First-principles data

Compound, Space group, Case, Theory, Surface energy [J/m2]
NiCu4Ge, P21/m, "(20-3) surface, no spin", r2SCAN, 1.41
CaSc7V7O28(SO4), I222, (102) face, r2SCAN, 1.29
Na5In2Ga3O10(10-1), C2/m, -, r2SCAN+rVV10, 0.88
ZnBeTe2, Pmn21, (160) surface, r2SCAN, 0.30